Simulation summary

According to r2SCAN+rVV10, a freestanding (100)-oriented ZrO₂ thin film 6 cation layers thick, cut from the ferroelectric orthorhombic Pca2_1 phase (polar axis c, 1×2 cell, bare, doped with 1 Ge for Zr per 51 Å² cell, dopants in the outermost cation layer) (remark: not checked against measurements) has an avg. effective CN of Ge of 4.0, a mean germanium bond length ⟨d⟩ of 1.797 Å, an average Bader charge of Ge of 2.39 e and an average change in bond vectors far from the dopants of 0.01 Å.